Simulation summary

PBEsol predicts that ZnTlAlSe2STe (P1) has a longitudinal speed of sound in a polycrystal of 3.309 km/s, a transverse speed of sound in a polycrystal of 1.821 km/s and an elastic Debye temperature of 203.6 K. PBEsol gives orthorhombic W3Ta8Mo (Immm) a longitudinal speed of sound in a polycrystal of 4.419 km/s, a transverse speed of sound in a polycrystal of 2.059 km/s and an elastic Debye temperature of 269.3 K. WC gives hexagonal CsBeAs (P63/mmc) a longitudinal speed of sound in a polycrystal of 4.092 km/s, a transverse speed of sound in a polycrystal of 2.496 km/s and an elastic Debye temperature of 278.1 K. SevenNet-l3i5 (machine-learned potential) gives cubic HfMoCo4 (F-43m) a longitudinal speed of sound in a polycrystal of 5.471 km/s, a transverse speed of sound in a polycrystal of 2.591 km/s and an elastic Debye temperature of 370.9 K. PBEsol gives rhombohedral Ga2Al5As7 (R3m) a longitudinal speed of sound in a polycrystal of 5.495 km/s, a transverse speed of sound in a polycrystal of 3.124 km/s and an elastic Debye temperature of 364.7 K. PET-OMAD-S (machine-learned potential) predicts that cubic TiRhBi (F-43m) has a longitudinal speed of sound in a polycrystal of 4.388 km/s, a transverse speed of sound in a polycrystal of 2.131 km/s and an elastic Debye temperature of 263.8 K. PET-MAD-S 1.6+D3(BJ) (machine-learned potential) gives cubic YPdAs (F-43m) a longitudinal speed of sound in a polycrystal of 4.774 km/s, a transverse speed of sound in a polycrystal of 2.314 km/s and an elastic Debye temperature of 280.5 K. BEEF-vdW gives tetragonal HfCo2Ag (P4/mmm) a longitudinal speed of sound in a polycrystal of 4.777 km/s, a transverse speed of sound in a polycrystal of 2.637 km/s and an elastic Debye temperature of 358.1 K. PET-OMat-S (machine-learned potential) gives cubic BaSrAuAg (F-43m) a longitudinal speed of sound in a polycrystal of 2.496 km/s, a transverse speed of sound in a polycrystal of 1.259 km/s and an elastic Debye temperature of 132.5 K. PET-OMAD-S (machine-learned potential) gives Mg6Ga2N (Fm-3m) a longitudinal speed of sound in a polycrystal of 5.549 km/s, a transverse speed of sound in a polycrystal of 3.169 km/s and an elastic Debye temperature of 403.0 K. HISS predicts that monoclinic AlInNb2O8 (P2) has a longitudinal speed of sound in a polycrystal of 7.609 km/s, a transverse speed of sound in a polycrystal of 3.838 km/s and an elastic Debye temperature of 578.7 K. PBEsol gives orthorhombic Sc3Zr3Ru3CuPt2 (Imm2) a longitudinal speed of sound in a polycrystal of 4.868 km/s, a transverse speed of sound in a polycrystal of 2.209 km/s and an elastic Debye temperature of 289.1 K. PBEsol gives orthorhombic YCuAg3Zn2 (Fmm2) a longitudinal speed of sound in a polycrystal of 4.076 km/s, a transverse speed of sound in a polycrystal of 1.817 km/s and an elastic Debye temperature of 238.7 K. EAM (force field) predicts that cubic Al2WMo (Fm-3m) (remark: doubtful: the cell is unstable against strain in DFT) has a longitudinal speed of sound in a polycrystal of 5.404 km/s, a transverse speed of sound in a polycrystal of 2.553 km/s and an elastic Debye temperature of 337.4 K. PBEsol gives La2Ti4Pd3Rh (Amm2) (remark: doubtful: it relaxed to a cell whose proportions differ from the given one's by over 8%) a longitudinal speed of sound in a polycrystal of 4.609 km/s, a transverse speed of sound in a polycrystal of 2.127 km/s and an elastic Debye temperature of 263.0 K. PET-OMat-S (machine-learned potential) predicts that cubic VMo3 (Fm-3m) has a longitudinal speed of sound in a polycrystal of 6.225 km/s, a transverse speed of sound in a polycrystal of 3.153 km/s and an elastic Debye temperature of 425.3 K. PBEsol predicts that MoWAl (Cmcm) has a longitudinal speed of sound in a polycrystal of 5.655 km/s, a transverse speed of sound in a polycrystal of 3.016 km/s and an elastic Debye temperature of 404.6 K. PBEsol predicts that orthorhombic Ca6NiPd2In3 (Cmmm) has a longitudinal speed of sound in a polycrystal of 3.960 km/s, a transverse speed of sound in a polycrystal of 2.163 km/s and an elastic Debye temperature of 250.0 K. PET-OMat-S (machine-learned potential) gives cubic ScRuCoIn (F-43m) a longitudinal speed of sound in a polycrystal of 5.097 km/s, a transverse speed of sound in a polycrystal of 2.667 km/s and an elastic Debye temperature of 352.3 K. r2SCAN predicts that monoclinic GdGeO (C2/m) has a longitudinal speed of sound in a polycrystal of 5.049 km/s, a transverse speed of sound in a polycrystal of 2.956 km/s and an elastic Debye temperature of 370.3 K. PBEsol gives GaAlB2Sb4 (Pmm2) a longitudinal speed of sound in a polycrystal of 4.857 km/s, a transverse speed of sound in a polycrystal of 2.807 km/s and an elastic Debye temperature of 326.3 K. PBEsol gives Ti10CdIn (C2/m) a longitudinal speed of sound in a polycrystal of 5.526 km/s, a transverse speed of sound in a polycrystal of 2.776 km/s and an elastic Debye temperature of 359.2 K. PBEsol gives monoclinic Ra2Mg4Se5S (C2) a longitudinal speed of sound in a polycrystal of 4.035 km/s, a transverse speed of sound in a polycrystal of 2.262 km/s and an elastic Debye temperature of 253.0 K. MACE-MPA-0 (machine-learned potential) predicts that cubic Co3AgC (Pm-3m) has a longitudinal speed of sound in a polycrystal of 5.850 km/s, a transverse speed of sound in a polycrystal of 3.227 km/s and an elastic Debye temperature of 481.9 K. PET-OMat-S (machine-learned potential) gives cubic NbPtNi4 (F-43m) a longitudinal speed of sound in a polycrystal of 5.644 km/s, a transverse speed of sound in a polycrystal of 3.061 km/s and an elastic Debye temperature of 438.4 K. PBEsol gives ZrSc5C3 (Cm) a longitudinal speed of sound in a polycrystal of 6.521 km/s, a transverse speed of sound in a polycrystal of 3.709 km/s and an elastic Debye temperature of 476.8 K. PBEsol gives W2RuAg (Cmmm) a longitudinal speed of sound in a polycrystal of 5.277 km/s, a transverse speed of sound in a polycrystal of 2.756 km/s and an elastic Debye temperature of 371.7 K. PET-OMAD-S (machine-learned potential) gives half-Heusler NbIrSn a longitudinal speed of sound in a polycrystal of 4.777 km/s, a transverse speed of sound in a polycrystal of 2.305 km/s and an elastic Debye temperature of 286.1 K. PBEsol predicts that monoclinic Li3HF2 (C2/c) has a longitudinal speed of sound in a polycrystal of 7.754 km/s, a transverse speed of sound in a polycrystal of 4.865 km/s and an elastic Debye temperature of 796.5 K. r2SCAN gives K3TlBr4 (Pm-3m) a longitudinal speed of sound in a polycrystal of 2.757 km/s, a transverse speed of sound in a polycrystal of 1.487 km/s and an elastic Debye temperature of 149.1 K. SevenNet-0 (machine-learned potential) gives MgHfIrZn (F-43m) a longitudinal speed of sound in a polycrystal of 3.578 km/s, a transverse speed of sound in a polycrystal of 1.073 km/s and an elastic Debye temperature of 141.6 K. PBEsol gives cubic Ru4NiPt3P4 (P-43m) a longitudinal speed of sound in a polycrystal of 5.776 km/s, a transverse speed of sound in a polycrystal of 2.929 km/s and an elastic Debye temperature of 406.6 K.